DFT results

crystal & space group & functional & average volume per atom [Å^3/atom] \\
\hline
CsSc10Hf4Te24 & C2/m & PBEsol & 33 \\
orthorhombic HfMo$_{9}$N$_{6}$W$_{2}$ & #44 & r2SCAN & 12 \\
Co12Zn3InN3 & R3m & r2SCAN & 11 \\
monoclinic Mo$_{2}$O$_{4}$Zn & #15 & r2SCAN+U & 13 \\
cubic Ir$_{3}$La$_{4}$ & #220 & r2SCAN+rVV10 & 25 \\
tetragonal O$_{6}$Sc$_{2}$Sr$_{2}$Y & #139 & r2SCAN & 14 \\
orthorhombic Cu$_{27}$Se$_{16}$ & #25 & r2SCAN & 17 \\
Ba2Zr2Ru7 & P-3m1 & r2SCAN & 22 \\
trigonal NiTe$_{2}$Zr & #156 & r2SCAN & 27 \\
orthorhombic NiP$_{6}$Pt$_{2}$ & #58 & r2SCAN & 15 \\
orthorhombic GaPdY & #62 & r2SCAN & 20 \\
Al2SbO5F & Pnma & r2SCAN & 10 \\